Calculated properties

r2SCAN run on rock-salt YN [Fm-3m] finished: shear modulus G = 129 GPa, Young's modulus = 308 GPa
r²SCAN+rVV10 run on IrRhS4Tl2 [R-3m, no. 166] finished: bulk modulus = 80 GPa
r²SCAN+rVV10 run on Ba2ZrF8 [Pnma], (100) surface finished: VBM depth below vacuum = 7.60 eV
r²SCAN+U run on Fe2Li4O8Te [Pbam, no. 55] finished: maximum magnetic moment on an individual atom = 3.86 μB, μ_0M = 0.00 T, energy of the lowest non-ferromagnetic order relative to the ferromagnetic state = -31 meV per magnetic atom
r²SCAN+U run on Fe2F7 [Imma], temperature: 300 (remark: without scattering by spins) finished: largest principal value of the r2SCAN+U BTE lattice thermal conductivity tensor at 300 K = 2.66 W/m·K, directionally averaged isotopically pure lattice thermal conductivity κ_lat at 300 K from the Boltzmann transport equation with r²SCAN+U = 1.78 W/m·K, a-axis lattice thermal conductivity κ_lat at 300 K (r2SCAN+U, phonon BTE) = 1.89 W/m·K, r2SCAN+U phonon thermal conductivity in the b direction at 300 K from the Boltzmann transport equation = 2.66 W/m·K, κ_L along c at 300 K (r2SCAN+U, phonon BTE) = 0.79 W/m·K
r²SCAN+rVV10 run on Al2GaZn [R3m, no. 160] finished: shear modulus G = 23 GPa, Young's modulus = 63 GPa
HSE06 run on Mg4B6O12Te [I-43m] finished: calculated min. direct gap = 6.42 eV
r2SCAN run on Ge2In3Li3 [P6_3/mcm, no. 193] finished: magnetic moment per atom = 0.00 μB/atom